Simulation summary

Compound & Space group & Theory & Magnetization M [μ_B/atom] \\
\hline
CoNiAl$_{2}$ & Fm-3m & HSE & 0.36 \\